DFT results

| Compound | Space group | Case | Method | Calculated bandgap [eV] | measured |
|---|---|---|---|---|---|
| RuAg₆Pd₂ | Immm | - | GAM | 0.0 | - |
| ordered In₀.₅Ga₀.₃₇₅Al₀.₁₂₅As | P-4m2 | +1.5% uniaxial strain along [110] | HSE06 | 0.8 | - |
| wolframite-type InVO4 | P2/c | +0.8% biaxial strain in the (001) plane | HLE17 | 1.7 | - |
| VNiAs | Pnma | +3% uniaxial strain along [100], other dimensions held | HSE06 | 0.0 | - |
| VNi₂Te₆ | C2/m | at 1.5 GPa | HSE06+D3(BJ) | 0.0 | - |
| stannite copper cadmium tin sulphide | - | -0.5% uniaxial strain along [110] | SCAN0 | 2.0 | unstrained Cu2CdSnS4 (tetragonal, I-42m): band gap = 1.4 eV |
| Bi3AlO | Pm-3m | - | r²SCAN | 0.0 | - |
| Sc₂Ni₄AlSi₃ | P-4m2 | - | revTPSS | 0.0 | - |